bilayer of α-In2Se3 (fourfold side up) on α-In2Se3 (fourfold side down) midway between AbBcA BaCcB and AbBcA CbAaC stacking, biaxial strain ε = -4%, site order: bottom to top, uppercase = anion | optB86b-vdW (remark: not checked against measurements; a layer's own planes slip at some shifts, so it may keep its form only by symmetry; sensitive to the choice of valence shells) | total energy relative to the AbBcA BaCcB stacking: 18.36 meV per unit cell | interlayer spacing d (between the facing atomic planes): 3.140 Å